DFT results

hybrid DFT (HSE06) run on Ga4O2(BO4)(BO3) [Pmn21, orthorhombic] finished: theoretical min. direct gap = 4.95 eV; vs experiment: Ga4O2(BO4)(BO3) (C2/m): band gap 4.46 eV (powder, sol-gel synthesis)
DFT (r2SCAN) run on ScMo [Fd-3m], (110) surface finished: workfunction = 3.72 eV